DFT results

compound & space group & case & theory & remark & energy of substitution [eV] \\
\hline
TiSnS₄ & P3m1 & vanadium substituting for Sn, substituted fraction x = 1/4 & SevenNet-0+D3(BJ) (machine-learned potential) & - & -1.3 \\
ordered CoGe₀.₂₅Si₀.₇₅ & R3 & Ru substituting for Co (RuCo) (next to 6 Co, 1 Ge and 6 Si), substituted fraction x = 1/16 & GGA-PBE & doubtful: it includes the strain energy of another functional's geometry & 0.1 \\
InGaO3 & R32 & F substituting for O (next to 2 Ga), 1 in 24 & r²SCAN & doubtful: it includes the strain energy of another functional's geometry & 0.4 \\
K₂CaC₂O₆ & R3̄m & Sr substituting for K (SrK), substituted fraction x = 1/8 & WC & - & 0.6 \\
Mg₃PAs & Pm & Al substituting for Mg (AlMg) (site 2 of 3), substituted fraction x = 1/18 & PET-MAD-S 1.6 (machine-learned potential) & - & 0.1 \\
Sc₂AlN₃ & P3̄m1 & Zn substituting for Al (ZnAl), substituted fraction x = 1/4 & MACE-MPA-0 (machine-learned potential) & - & 3.2 \\
MoNbSe₄ & P6̄m2 & Fe substituting for Mo (FeMo), substituted fraction x = 1/4 & rev-vdW-DF2 & - & 2.1 \\
2H-tungsten(IV) sulfide & - & Cl substituting for S (ClS), doped at 1 in 16, biaxially strained by +2% in the (0001) plane & PET-MAD-S 1.6+D3(BJ) (machine-learned potential) & - & 0.7 \\
TiSnSe₄ & P2/m & P substituting for Se (PSe) (next to 1 Sn and 2 Ti), substituted fraction x = 1/16 & DFT-LDA & - & 1.3 \\
Ca₃NbO₄ & Pm3̄m & Na substituting for Ca (NaCa), substituted fraction x = 1/12 & PET-OMat-S (machine-learned potential) & - & 1.2 \\
Ta₂Nb₂AsP₃ & C2 & Se substituting for As (SeAs), substituted fraction x = 1/4 & PET-OMat-S+D3(BJ) (machine-learned potential) & - & -0.2 \\
Zr3NbC4 & R-3m & Hf substituting for Nb, 1 in 4 & PET-MAD-S 1.6 (machine-learned potential) & - & -0.9 \\
2H-tungsten(IV) telluride & - & S substituting for Te (STe), substituted fraction x = 1/16 & SevenNet-0 (machine-learned potential) & doubtful: it includes the strain energy of another functional's geometry & -1.0 \\
zirconium sulfocarbide MAX phase & P6₃/mmc & Hf substituting for Zr (HfZr), substituted fraction x = 1/16 & r2SCAN+rVV10 & doubtful: it includes the strain energy of another functional's geometry & 0.1 \\
GaAlNAs & R3m & Te substituting for As (TeAs), substituted fraction x = 1/7 & GGA-PBE & - & 0.7 \\
ordered AlSe₀.₇₅S₀.₂₅ & P3m1 & Sn substituting for Al (SnAl) (site 3 of 4), substituted fraction x = 1/16 & SCAN & doubtful: it includes the strain energy of another functional's geometry & 2.0 \\